Crystal; Space group; Case; Functional; Remark; Result
Ge3C; P3m1; -; PET-OMat-S (machine-learned potential); -; frequency of the lowest Γ-point optical mode (negative values denote imaginary frequencies) 76.19 cm⁻¹
SnGeO4; P21/c; (001) surface, 10.2 Å film; DFT (LDA); doubtful: it includes the strain energy of another functional's geometry; E_surf 1.83 J/m²
KIn4; I4/mmm, tetragonal; K-site Cs, 1 in 5; PET-MAD-S 1.6 (machine-learned potential); -; substitutional energy 0.17 eV
BiSbSeTe2; Pm, monoclinic; free-standing 2D crystal, 1 layer; HSE06@PBE; -; theoretical bandgap energy 0.93 eV